Simulation summary

monoclinic Tl2NpCl4F2 (C2/m) by HSE06 → calculated minimum direct band gap 3.54 eV
CaScBO4 (P21/m) by HSE06 → calculated minimum direct band gap 5.54 eV, calculated band gap including spin-orbit coupling 5.38 eV
C13H13BrN2O2 (P21) by HSE06 → calculated minimum direct band gap 4.81 eV, calculated band gap including spin-orbit coupling 4.68 eV
rhombohedral AgMg2PuO6 (R3) by HSE06 → calculated minimum direct band gap 2.01 eV
monoclinic K3Ac2BiO6 (C2/m) by HSE06 → calculated minimum direct band gap 4.62 eV, calculated band gap including spin-orbit coupling 3.98 eV, calculated Eg^dir (with SOC) 4.05 eV
C4H3NO3 (P21/c) by HSE06 → calculated minimum direct band gap 4.40 eV, calculated band gap including spin-orbit coupling 4.20 eV
monoclinic Li6FeV(CO3)2(PO4)2 (Pm) by HSE06 → calculated minimum direct band gap 3.36 eV
Ti(N3)Cl3 (P-1) by HSE06 → calculated minimum direct band gap 3.62 eV, calculated band gap including spin-orbit coupling 3.55 eV
orthorhombic Sr2CdAsP (Cmc2_1) by HSE06 → calculated minimum direct band gap 1.48 eV, calculated band gap including spin-orbit coupling 1.46 eV
trigonal SrRhSbO6 (P312) by HSE06 → calculated minimum direct band gap 1.47 eV
monoclinic BiCo2F9 (C2) by HSE06 → calculated minimum direct band gap 3.32 eV, calculated band gap including spin-orbit coupling 3.28 eV
rhombohedral CuRhS2 (R3m) by HSE06 → calculated minimum direct band gap 1.64 eV, calculated band gap including spin-orbit coupling 0.99 eV